Mg2Rh3In (space group No. 65)
functional: LDA
formation energy per atom: -0.5 eV/atom